DFT results

## amorphous InGaZnO4 of low density (4.75 g/cm³), O atom (bonded to 3 In; 3.47 Å from the defect) at an O vacancy (charge +2; the missing O was bonded to 2 In and 1 Ga; nearest metals Ga at 1.7 Å, In at 2.5 Å, In at 2.7 Å, Zn at 3.1 Å and In at 3.4 Å)
r2SCAN meta-GGA results
remark: such values missed their lab check; a learned potential made the glass
quadrupole coupling C_Q of ¹⁷O: 4.06 MHz
field-gradient asymmetry η: 0.55